Calculated properties

Cd₄MnTe₅ (I4̄) by r2SCAN+rVV10 → enthalpy of formation -0.52 eV/atom
Hf₂AuAl₃ (R3̄m) by r²SCAN → enthalpy of formation -0.59 eV/atom